wurtzite gallium nitride, ruthenium interstitial defect, charge +1, spin 1/2, about Cs symmetry, nucleus: Ga with 4 N at 1.93 to 1.95 Å, 3.93 Å from the atom with the most spin by DD-PBE0 on HSE06 geometries (remark: this charge is never the stable one) => e²qQ/h for ⁶⁹Ga -5.61 MHz, spin-up minus spin-down electron count in the atom's Voronoi cell 0.010 electrons